| Crystal | Symmetry | Case | Theory | Remark | Highest zone-center phonon frequency [cm⁻¹] |
|---|---|---|---|---|---|
| hexagonal indium tantalum aluminum boride (In2TaAlB8) | No. 191 | - | SevenNet-l3i5 (machine-learned potential) | without LO-TO splitting | 794 |
| InGa2N2As | Imm2 | - | PET-OMAD-S (machine-learned potential) | without LO-TO splitting | 589 |
| LaAlSeS | Pm | +0.8% biaxial strain in the (001) plane | DFT-PBEsol | without LO-TO splitting | 315 |
| hexagonal tungsten hafnium telluride (WHf3Te8) | No. 187 | - | r2SCAN+rVV10 | without LO-TO splitting | 205 |